Computed values

clean Ge(001)-2x1 with its in-plane lattice constant changed by +1.5%, reaction Ge2H6(g) → GeH3* + GeH3* (dissociative adsorption; the two halves go to the two atoms of one dimer) at whichever two nearby dimer atoms give the lowest path (bare Ge and bare Ge), 2.64 nm² surface cell
functional: r2SCAN+rVV10
Ge-Ge distance at the transition state (a bond that the reaction forms, shorter of two): 2.80 Å
Ge-Ge distance at the transition state (a bond that the reaction forms, longer of two): 3.49 Å
d(Ge–Ge) at the TS (bond cleaved): 2.70 Å
lower-bound estimate of the transition structure's imaginary frequency: 134 cm⁻¹